With r2SCAN meta-GGA, we obtain for rhombohedral InAu5 [R32, no. 155] a D(E) averaged from about 0.2 eV below to about 0.2 eV above EF of 0.279 states/eV per atom.
With r2SCAN+rVV10, we obtain for monoclinic Zr3SSe3Te2 [Cm, no. 8] a D(E) averaged from about 0.2 eV below to about 0.2 eV above EF of 0.102 states/eV per atom.
With HSEsol, we obtain for Ni3Au [P63/mmc] (on the lattice of Ni3In) a D(E) averaged from about 0.2 eV below to about 0.2 eV above EF of 0.310 states/eV per atom, a spin polarisation in the vicinity of the Fermi level of -38.84 % and a maximum spin magnetic moment on a single atom of 0.840 μB.
Calculations on Cu2Al3 [P-3m1] (+2.4% uniaxial strain along [1-100], other dimensions held) with DFT (PBEsol) yield a D(E) averaged from about 0.2 eV below to about 0.2 eV above EF of 0.284 states/eV per atom, an energy relative to the unstrained structure of 4.463 meV/atom and a uniaxial stress (+ tensile, − compressive) of 4.094 GPa.
Calculations on orthorhombic ordered TaGa0.75Al0.25 [Pmm2, no. 25] (+1.5% uniaxial strain along [001], other dimensions held) with HSE06 hybrid DFT yield a D(E) averaged from about 0.2 eV below to about 0.2 eV above EF of 0.201 states/eV per atom, an energy relative to the unstrained structure of 3.395 meV/atom and a uniaxial stress (+ tensile, − compressive) of 4.353 GPa.
Calculations on Zr3Ir2PdZnIn2 [Amm2] with DFT (PBEsol) yield a D(E) averaged from about 0.2 eV below to about 0.2 eV above EF of 0.571 states/eV per atom.
Calculations on LaMn2SiGeC [P4mm] with r2SCAN+SOC yield a D(E) averaged from about 0.2 eV below to about 0.2 eV above EF of 0.462 states/eV per atom, a maximum spin magnetic moment on a single atom of 3.168 μB and a largest orbital moment magnitude on any atom of 0.006 μB.
Calculations on orthorhombic Ga2Pd5Sr [Immm, no. 71] (+1.2% biaxial strain in the (100) plane) with DFT (PBEsol) yield a D(E) averaged from about 0.2 eV below to about 0.2 eV above EF of 0.306 states/eV per atom, an energy relative to the unstrained structure of 2.838 meV/atom and a half-trace of the in-plane stress tensor (compression negative) of 2.088 GPa.
Calculations on LaY3Ag2 [P4/mmm] with BEEF-vdW yield a D(E) averaged from about 0.2 eV below to about 0.2 eV above EF of 1.283 states/eV per atom.
Calculations on hexagonal Al3Pt2 [P63/mmc, no. 194] (at 9 GPa) with M06-SX yield a D(E) averaged from about 0.2 eV below to about 0.2 eV above EF of 0.299 states/eV per atom.
Calculations on ScSi2 [Cmcm] with DFT-LDA yield a D(E) averaged from about 0.2 eV below to about 0.2 eV above EF of 0.361 states/eV per atom.
Calculations on ScTi2FeO6 [R3] with r2SCAN meta-GGA yield a D(E) averaged from about 0.2 eV below to about 0.2 eV above EF of 0.270 states/eV per atom, a spin polarisation in the vicinity of the Fermi level of -99.81 % and a maximum spin magnetic moment on a single atom of 3.648 μB.
With LDA+U, we obtain for tetragonal CuLa2O4 [I4/mmm, no. 139] (on the lattice of Gd2CuO4) (remark: doubtful: the average over energy may be far from the value at the Fermi level itself, and can even change the other way) a D(E) averaged from about 0.2 eV below to about 0.2 eV above EF of 0.299 states/eV per atom.
With TM, we obtain for Pd2Si [P-62m] (-3% biaxial strain in the (11-20) plane) a D(E) averaged from about 0.2 eV below to about 0.2 eV above EF of 0.203 states/eV per atom.
With HSE06 hybrid DFT, we obtain for orthorhombic Co2WHf3Ge3 [Amm2, no. 38] a D(E) averaged from about 0.2 eV below to about 0.2 eV above EF of 0.311 states/eV per atom.
Calculations on RuIrCo [P3m1] with PBEsol+SOC yield a D(E) averaged from about 0.2 eV below to about 0.2 eV above EF of 1.043 states/eV per atom, a maximum spin magnetic moment on a single atom of 1.518 μB and a largest orbital moment magnitude on any atom of 0.090 μB.
With DFT-LDA, we obtain for tetragonal Cu3CS4 [I-42m, no. 121] (-0.5% uniaxial strain along [001]) (remark: doubtful: the average over energy may be far from the value at the Fermi level itself, and can even change the other way) a D(E) averaged from about 0.2 eV below to about 0.2 eV above EF of 0.632 states/eV per atom.
Calculations on tetragonal Pt2YGe2 [P4/nmm, no. 129] (on the lattice of UPt2Ge2) with LDA+SOC yield a D(E) averaged from about 0.2 eV below to about 0.2 eV above EF of 0.526 states/eV per atom.
Calculations on tetragonal GaFe4Ti3 [P4/mmm, no. 123] (+3% biaxial strain in the (001) plane) with AM05 (remark: doubtful) yield a D(E) averaged from about 0.2 eV below to about 0.2 eV above EF of 0.803 states/eV per atom.
Calculations on tetragonal Mn2GdSi2 [I4/mmm, no. 139] (-0.8% biaxial strain in the (001) plane) with optPBE-vdW yield a D(E) averaged from about 0.2 eV below to about 0.2 eV above EF of 0.586 states/eV per atom, a spin polarisation in the vicinity of the Fermi level of -9.78 %, a maximum spin magnetic moment on a single atom of 6.743 μB, an energy relative to the unstrained structure of 1.445 meV/atom and a half-trace of the in-plane stress tensor (compression negative) of -1.803 GPa.
Calculations on MnIrCoGe [F-43m] with r2SCAN-L yield a D(E) averaged from about 0.2 eV below to about 0.2 eV above EF of 0.262 states/eV per atom, a mean Fermi speed of 5.977 10⁵ m/s, a spin polarisation in the vicinity of the Fermi level of 93.45 % and a maximum spin magnetic moment on a single atom of 3.420 μB.
Calculations on tetragonal InPd2Pt [P4/mmm, no. 123] with HSE06 hybrid DFT yield a D(E) averaged from about 0.2 eV below to about 0.2 eV above EF of 0.443 states/eV per atom and a mean Fermi speed of 6.144 10⁵ m/s.
Calculations on rhombohedral In2Cu2Ca2Ba [R-3m, no. 166] with r2SCAN meta-GGA yield a D(E) averaged from about 0.2 eV below to about 0.2 eV above EF of 0.745 states/eV per atom.
Calculations on tetragonal RhRuHf4 [P4/mmm, no. 123] with WC yield a D(E) averaged from about 0.2 eV below to about 0.2 eV above EF of 0.737 states/eV per atom.